Calculated properties

| Formula | Symmetry | System | Method | Remark | γ_surf [J m-2] | expt. |
|---|---|---|---|---|---|---|
| (20-1)-oriented TlCd5O7H6F5 surface | Pm, #6 | - | r2SCAN+rVV10 | - | 0.68 | - |
| MoMn2C | Cmcm | (112) surface, no spin | DFT (PBEsol) | - | 3.04 | - |
| ZrTi3CrMn3Fe4 | Pm | (10-1) surface | DFT (r2SCAN) | - | 2.50 | - |
| (011)-oriented PdFe2Mn surface | Immm, #71 | - | DFT (r2SCAN) | - | 1.89 | - |
| Ca2RuTcO6 | P21/c | (100) surface | DFT (r2SCAN) | - | 1.41 | - |
| Ga2Ge2Te | I41/amd | (001) surface | DFT (r2SCAN) | - | 0.64 | - |
| (01-12)-oriented zinc silicon nitride surface | R-3m, #166 | - | DFT (r2SCAN) | - | 0.51 | - |
| (001)-oriented AgPtPd2Ni2 surface | P4/mmm, #123 | - | DFT (r2SCAN) | - | 1.32 | - |
| Mn5GaN2 | Cmcm | (001) surface | DFT (r2SCAN) | - | 1.38 | - |
| (210)-oriented ZnFe3N surface | Pm-3m, #221 | - | DFT (r2SCAN) | - | 1.65 | - |
| (102)-oriented FeCuTmBaO5 surface | P4mm, #99 | - | r2SCAN+U | - | 1.11 | - |
| (001)-oriented Pd5CoSi2 surface | P-1, #2 | - | DFT (r2SCAN) | - | 1.60 | - |
| (110)-oriented silica surface | I-43m, #217 | - | r2SCAN+rVV10 | may be polar | 2.26 | SiO2 (amorphous): mean surface energy = 0.27 J/m² (surface enthalpy) |
| Be4Ni3Al5O16 | P-1 | (001) surface | DFT (r2SCAN) | - | 1.84 | - |
| (0001)-oriented Ga3Ni2Mn surface | P-3m1, #164 | - | DFT (r2SCAN) | - | 1.16 | - |
| (001)-oriented Mn3MoSm2Si4 surface | P-4m2, #115 | - | DFT (r2SCAN) | - | 1.68 | - |